r²SCAN predicts that Ga3In2AsN4 [P1] (ε_[001] = +0.8%, uniaxial) has a hole effective mass (harmonic mean over directions) of 0.183 m_e.

GFN1-xTB (tight binding) predicts that SnSi5C6 [C2] (at 20 GPa) has an atomic volume of 11 A^3/atom.